BaBeTe2 (I-42d, tetragonal) was studied in HSE06+D3, where its computed direct band gap equals 1.25 eV, its computed band gap with SOC equals 1.18 eV, its volumetric mass density equals 5.77 g/cm^3 and its energy above the lowest-energy combination of other phases equals 108 meV atom⁻¹.
NaTa3N4 (P63/mmc) (no spin) was studied in r²SCAN, where its volumetric mass density equals 11.52 g/cm^3, its cohesive energy equals 6.55 eV per atom and its density of states at the Fermi level equals 0.695 per eV per atom.
KNaSi4O9 (P-1, triclinic) was studied in r²SCAN, where its volumetric mass density equals 2.39 g/cm^3 and its cohesive energy equals 5.89 eV per atom.
Within HSE06+D3, CdAlSbSe (R3m, rhombohedral) is found to have a net magnetization of 0.00 Bohr magnetons per atom.
Within r²SCAN, ordered Ba0.5Ca0.5H2 (P2_1/c, monoclinic) is found to have a bulk modulus B of 32 GPa.
Within r²SCAN, SnMoO2 (C2/m, monoclinic) is found to have a volumetric mass density of 6.99 g/cm^3.
Within r²SCAN, hcp rhodium (P6_3/mmc, hexagonal) is found to have a Wulff-shape surface energy Σγ_hkl A_hkl/ΣA_hkl of 2.35 J/m², a surface area fraction of the dominant form on the equilibrium crystal shape of 32 %, a Wulff shape flatness of 1, an elongation of the crystal's equilibrium form of 1.01, a sphericity of the equilibrium crystal shape of 0.96 and an energy of formation for a particle 5 nanometres in size of 0.299 eV per atom.
A Vac_O center in Y2HfO5 (Pnma, orthorhombic) was studied in r2SCAN, against HSE06's band edges, where its acceptor ionization energy equals 4.60 eV.
Within r²SCAN, Ni2RhSb2Te2 (P-3m1, trigonal) is found to have a mean atomic volume of 21.3 Å³ per atom.
Within r²SCAN, SrAl2C2 (Amm2, orthorhombic) is found to have a volumetric mass density of 3.63 g/cm^3, an energy above the lowest-energy combination of other phases of 31 meV atom⁻¹ and a cohesive energy of 5.03 eV per atom.
Within r²SCAN, Cr at infinite dilution in hexagonal ditantalum nitride (P-31m, trigonal) is found to have an E_sol(Cr_Ta) of 1.03 eV, a ΔH_sol(Cr on Ta site) at saturation of 1.03 eV, a volume change per Cr atom substituting for Ta of -3.1 Å³ and a solute–vacancy binding energy of Cr substituting for Ta of 0.35 eV.
a (110)-oriented Cs2KYH6 surface (Fm-3m, cubic) was studied in r²SCAN, where its IP equals 4.77 eV.
Within r2SCANh, W3PoTe12O48 (P-1, triclinic) is found to have a mean atomic volume of 11.7 Å³ per atom.
Within r²SCAN, Y2Sn3N6 (C2/m) is found to have a volumetric mass density of 6.72 g/cm^3 and a cohesive energy of 4.77 eV per atom.
Sc4RuBr6 (Pbam) was studied in r2SCAN+rVV10, where its E_f equals -1.55 eV per atom.
Within HSE06, Hf2GeO5 (P2_1/c, monoclinic) is found to have a computed electronic band gap of 3.57 eV.
Within r²SCAN, B3As2P (Cmc2_1, orthorhombic) is found to have a computed electronic band gap of 1.31 eV.
MnTi2N3 (P-3m1, trigonal) was studied in r²SCAN, where its percentage of the positive CTE contribution offset by negative-Grüneisen modes at room temperature (r2SCAN) equals 0.00 %.
a (001)-oriented Y3GeTe2 surface (I4/mmm, tetragonal) was studied in r²SCAN, where its E_surf equals 0.28 J/m².
PrNiBi (F-43m) was studied in r2SCAN+rVV10 (remark: 4f moments left out), where its net magnetization equals 0.00 Bohr magnetons per atom.
Within HSE06, TlPbCdBr5 (P2_1/c, monoclinic) is found to have a computed direct band gap of 3.09 eV.
a (10-13)-oriented MgPdBi surface (P6_3/mmc, hexagonal) was studied in r2SCAN+rVV10 (remark: perhaps lowered by a distortion), where its E_surf equals 0.51 J/m².
Within r2SCAN+rVV10, thallium carbodiimide (I4/mmm, tetragonal) is found to have a volumetric mass density of 7.45 g/cm^3, a cohesive energy of 4.16 eV per atom and a density of states at the Fermi level of 0.18 per eV per atom.
KBaPd6 (P-6m2) was studied in r²SCAN, where its mean atomic volume equals 19.9 Å³ per atom.